Simulation summary

formula, space group, system, functional, surface energy σ [J m-2]
CaNbO3, Pnma, (001) surface, r2SCAN+rVV10, 1.57
Cu16Cd7GeSi8Se24S8(111) surface, Cm, -, r²SCAN, 0.42
ThCoC2, Amm2, "(211) surface, no spin", r²SCAN, 1.88
A15 V3Sb, Pm-3n, (310) surface, r²SCAN, 2.28
Ni15Si24Bi(10-10) surface, P3m1, non-spin-polarized, r²SCAN, 1.17
Ca5Rh14B10 (calcium rhodium boride), Fmmm, (115)-oriented surface, r²SCAN, 1.87
Cu3Au-type MnNi3(111) surface, -, -, r²SCAN, 2.19
CaAlGe2 (calcium aluminum germanide), P-3m1, (10-12)-oriented surface, r²SCAN, 0.63